Computed values

r2SCAN+U run on Dy₂NiMnO₆ double perovskite finished: average net Bader charge per Dy atom = 2.21 e, average net Bader charge per Ni atom = 1.33 e, average net Bader charge per Mn atom = 1.98 e, average net Bader charge per O atom = -1.29 e